Simulation summary

r²SCAN, from the Fermi surface predicts that L21 ScNi$_2$Ga has a mean plasma frequency of 5.39 eV. r²SCAN, from the Fermi surface predicts that ScNiGe (space group Pnma) has a mean plasma frequency of 3.54 eV. r²SCAN, from the Fermi surface predicts that Zr$_2$CoAl$_3$ (space group R$\bar{3}$m) has a mean plasma frequency of 2.55 eV. r²SCAN, from the Fermi surface gives CrIr$_3$ (space group Pm$\bar{3}$m) a mean plasma frequency of 7.48 eV. r²SCAN, from the Fermi surface gives Mn$_2$Fe$_3$Al$_4$ (space group P$\bar{3}$m1) a mean plasma frequency of 5.17 eV. r²SCAN, from the Fermi surface gives ThFe$_3$Al$_2$ (space group Cmmm) a mean plasma frequency of 4.14 eV. r²SCAN, from the Fermi surface predicts that MnNi4Ga3 (space group P4/mmm) has a mean plasma frequency of 4.56 eV. r²SCAN, from the Fermi surface predicts that GdCo$_2$Si$_2$ (space group I4/mmm) has a mean plasma frequency of 3.15 eV. r²SCAN, from the Fermi surface gives Ni2Si (space group P-62m) a mean plasma frequency of 4.02 eV. Experimentally, Ni2Si (Pnma) has a plasma energy of 2.4 eV (optical). r²SCAN, from the Fermi surface predicts that Hf$_3$Co$_8$Cu (space group Cmcm) has a mean plasma frequency of 2.54 eV. r²SCAN, from the Fermi surface predicts that B2 FeCo (space group Pm-3m) has a mean plasma frequency of 7.20 eV. r²SCAN, from the Fermi surface predicts that ScRh$_7$ (space group Fm$\bar{3}$m) has a mean plasma frequency of 6.86 eV. r²SCAN, from the Fermi surface predicts that rock-salt TiN (space group Fm-3m) has a mean plasma frequency of 7.86 eV. In experiments on TiN (Fm-3m), the plasma energy is 7 eV. r²SCAN, from the Fermi surface predicts that Co$_4$GaGe$_3$ (space group R3) has a mean plasma frequency of 2.72 eV. r²SCAN, from the Fermi surface predicts that FeRh$_5$Al$_4$ (space group P4/mmm) has a mean plasma frequency of 3.97 eV. r²SCAN, from the Fermi surface predicts that NdLu$_2$Ni$_9$ (space group R$\bar{3}$m) has a mean plasma frequency of 2.75 eV. r²SCAN, from the Fermi surface predicts that NaNi6Ge4 (space group P-6m2) has a mean plasma frequency of 3.26 eV. r²SCAN, from the Fermi surface predicts that LiNi$_5$Ge$_3$ (space group P6$_3$/mcm) has a mean plasma frequency of 4.42 eV. r²SCAN, from the Fermi surface gives YNiAl$_3$ (space group Pnma) a mean plasma frequency of 3.63 eV. r²SCAN, from the Fermi surface gives TiIr$_2$ (space group Cmmm) a mean plasma frequency of 5.13 eV. r²SCAN, from the Fermi surface predicts that Fe2Co3Al (space group P-3m1) has a mean plasma frequency of 5.54 eV. r²SCAN, from the Fermi surface gives r-TiAl$_2$ a mean plasma frequency of 3.37 eV. r²SCAN, from the Fermi surface gives Rh$_5$HgGa$_4$ (space group P4/mmm) a mean plasma frequency of 4.61 eV. r²SCAN, from the Fermi surface predicts that CuAl2-type iron digermanide has a mean plasma frequency of 2.27 eV.